Computed values

According to r2SCAN+U, BaPbCr2O5 [P4/nmm] has a density of 7.04 g/cm³. At the r2SCAN level, BeB2N2 [R-3m] shows a density of 3.19 g/cm³, an energy above competing phases of 534 meV/atom and a cohesive energy of 5.77 eV/atom. At the r2SCAN level, Sc2WCoOs4B2 [P4/mbm] shows a formation energy of -0.49 eV per atom. At the r2SCAN level, CaIrO3F [Pn-3] shows a volume of 11.8 Å³ per atom. At the r2SCAN level, Fe6H [P-4m2] shows a bulk modulus of 175 GPa. At the r2SCAN level, Y6FeNi [P21/m] shows a formation energy of -0.04 eV per atom. At the r2SCAN level, the (112) surface of VPd6Ga [P4/mmm] shows a work function of 4.73 eV. At the r2SCAN level, Zr3O [P6322] shows a density of 6.70 g/cm³, an energy above competing phases of 7 meV/atom, a cohesive energy of 6.49 eV/atom and a states at Fermi level of 0.69 per eV per atom.